First-principles data

Calculations on CuGaSnSeS3 in Pc with HSE yield a total magnetic moment per atom of 0.00 μ_B/atom.
With r2SCAN+rVV10, we obtain for AgCd$_{2}$GaTe$_{4}$ in I-42m, no. 121 a theoretical density of 5.86 g cm⁻³, an energy above the convex hull of competing phases of 6 meV per atom and a cohesive energy (E$_{coh}$) of 2.76 eV atom⁻¹.
With r²SCAN, we obtain for Sc$_{2}$NiAl$_{8}$ in P4/mmm, no. 123 a volume per atom of 16.4 Å3/atom.
Calculations on B$_{\mathrm{i}}$ in CaPd$_{4}$Al in Cmmm, no. 65 with r²SCAN yield a B binding energy (one added atom) of -0.37 eV, a relaxation volume of one B interstitial of 13.0 Å3 and a net spin moment change of the simulation cell after inserting one boron atom of 0.00 μB.
With r²SCAN, we obtain for Na$_{3}$Ge$_{3}$TaSi$_{2}$O$_{14}$ in P1, no. 1 an E$_{form}$ of -2.38 eV atom⁻¹.
Calculations on Ti5CN3 in R3m with r²SCAN yield a volume per atom of 10.7 Å3/atom.
Calculations on LuBiS3 in Pnma with r2SCAN+rVV10 yield a total magnetic moment per atom of 0.00 μ_B/atom.
With r²SCAN, we obtain for Ta$_{3}$P$_{4}$ in Imm2, no. 44 a volume per atom of 16.2 Å3/atom.